{"formula": "amorphous In-Zn oxide (In:Zn = 2:1)", "case": "In atom (bonded to 5 O; 3.01 Å from the defect) at an O vacancy (charge 0; the missing O was bonded to 3 In; nearest metals In at 1.7 Å, In at 2.3 Å, In at 2.5 Å, In at 3.0 Å and In at 3.2 Å)", "xc": "r2SCAN", "remark": "such values missed their lab check, which had only other elements; a learned potential made the glass; the structure isn't a minimum in HSE06", "quadrupole coupling C_Q of ¹¹⁵In [MHz]": 117, "field-gradient asymmetry η": 0.34}